DFT results

At the HSE06 level, oxygen vacancy in amorphous indium–yttrium oxide (In:Y atomic ratio 5:1) (site-averaged) (remark: a learned potential made the glass; not checked against measurements) shows a lowest single-hop barrier (charge +2, the vacancy moves) of 0.66 eV.